First-principles data

## orthorhombic CsB3C5 in Amm2, no. 38, neutral C on the B site (C_{B}) (next to 2 B and 1 C), 36-atom simulation cell, with respect to the elemental phases
PBEsol results
defect formation energy: -1.84 eV

## hexagonal ordered Na1.5Li1.5Bi in P-6m2, no. 187, Sb dopant on a Bi site (Sb_{Bi}) (next to 2 Li and 9 Na), 1 out of 6
LDA results
remark: doubtful: it includes the strain energy of another functional's geometry
substitutional energy: -0.30 eV

## orthorhombic InAlGa2Sb4 in Pmm2, no. 25
PBE results
calculated HOMO-LUMO gap: 0.000 eV

## SnGe2SeTe2 in P3m1
PBE results
calculated smallest direct gap: 0.556 eV

## (0 1 0)-oriented monoclinic Cs2AgCuO2 surface in C2/m, no. 12, thickness t = 11.8 Å
PBE results
ionization energy: 2.49 eV

## Al3In2GaP3As3 in Cm
revPBE+D3(BJ) results
mean atomic volume: 22.8 Å³ per atom

## Ga4As3P in P-43m
LDA results
mean atomic volume: 21.6 Å³ per atom

## (1 1 0)-oriented α-elemental tin surface, 18.8-Å-thick slab passivated with hydrogen
WC results
work function φ: 4.40 eV